compound	method	remark	result
Pnma LaLuO3(100) on Pnma LaInO3(100)	r²SCAN+rVV10	-	work of separation per unit area 2.84 J/m²; shortest film–substrate distance 2.17 angstrom; interface dipole potential -0.408 eV
Ge₂Sb₂Te₅(0001) with a Cu₂MgSiS₄(010) overlayer	r²SCAN+rVV10	-	work of separation per unit area 0.270 J/m²; shortest film–substrate distance 3.51 angstrom; interface dipole potential 0.0509 eV
F-43m YNiSb(110) on F-43m ErAuSn(110)	r²SCAN+rVV10	-	work of separation per unit area 3.07 J/m²; shortest film–substrate distance 2.71 angstrom; interface dipole potential -0.599 eV
NiFe₂O₄(011) [spinel (111)] with a Li₂O(111) overlayer	r²SCAN+rVV10	-	work of separation per unit area 1.06 J/m²; shortest film–substrate distance 1.80 angstrom; interface dipole potential -2.35 eV
Cu(111) on Ta2C(0001) (anti-CdI2 structure)	r²SCAN+rVV10	-	interface separation energy 4.48 J/m²; W_ad (capped at 2γ_metal) 3.71 J/m²; Young's contact angle 0 °; interfacial distance 2.16 angstrom
TbAs(100) with a Pt(100) overlayer	r²SCAN+rVV10	-	work of separation per unit area 3.12 J/m²; shortest film–substrate distance 2.42 angstrom; contact potential difference Φ(film) − Φ(substrate) 1.87 eV
RbHoS₂(0001) with a TiW(111) [bcc (111)] overlayer, coincidence cell 2	r²SCAN+rVV10	this method failed a lab check: work of separation	work of separation per unit area 0.300 J/m²
P4mm BaTiO3(110) on F-43m ZnSe(110)	r²SCAN+rVV10	-	work of separation per unit area 1.05 J/m²; shortest film–substrate distance 2.01 angstrom; interface dipole potential -1.88 eV
R-3m GeSb2Te4(0001) on Fm-3m K2PdCl6(111)	r²SCAN+rVV10	-	work of separation per unit area 0.230 J/m²; shortest film–substrate distance 3.40 angstrom; interface dipole potential -0.726 eV
RuSb₂(110) with a Si(110) overlayer	r²SCAN+rVV10	-	work of separation per unit area 1.58 J/m²; shortest film–substrate distance 2.52 angstrom; interface dipole potential 0.592 eV
Pb(001) on TaN-ended TaN(0001) (ε-TaN structure)	r²SCAN+rVV10	-	interface separation energy 1.08 J/m²; W_ad (capped at 2γ_metal) 0.933 J/m²; Young's contact angle 0 °; interfacial distance 2.37 angstrom
P6/mmm ScB2(10-11) on Fm-3m Cu(111)	r²SCAN+rVV10	-	work of separation per unit area 3.14 J/m²; shortest film–substrate distance 2.11 angstrom; contact potential difference Φ(film) − Φ(substrate) -1.12 eV
PrN(100) with a SrO(100) overlayer, coincidence cell 2	r²SCAN+rVV10	-	work of separation per unit area 0.476 J/m²; shortest film–substrate distance 2.67 angstrom; interface dipole potential -0.792 eV
Cmcm Ta3N5(001) on R-3 YI3(0001)	r²SCAN+rVV10	-	work of separation per unit area 0.419 J/m²; shortest film–substrate distance 3.08 angstrom; interface dipole potential 0.622 eV
Pbam Ca2SnO4(010) on R3m MoS2(0001)	r²SCAN+rVV10	-	work of separation per unit area 0.600 J/m²; shortest film–substrate distance 3.07 angstrom; interface dipole potential -0.821 eV
Na(110) on HfO₂(001) (baddeleyite structure)	r²SCAN+rVV10	this method failed a lab check: a work of adhesion's change between two substrates	interface separation energy 0.900 J/m²; W_ad (capped at 2γ_metal) 0.526 J/m²; Young's contact angle 0 °